{"formula": "O vacancy plus F close to the interface between orthorhombic-phase Hf0.5Zr0.5O2(100) and amorphous SiO2", "case": "in orthorhombic Hf0.5Zr0.5O2, 3.0 Å from interface 1", "xc": "DFT-r2SCAN", "remark": "one site in one model; not checked against measurements", "binding energy (positive if bound) relative to interstitial F 3.5 Å into the orthorhombic Hf0.5Zr0.5O2 (Fermi level at the CBM of orthorhombic Hf0.5Zr0.5O2) [eV]": 0.60}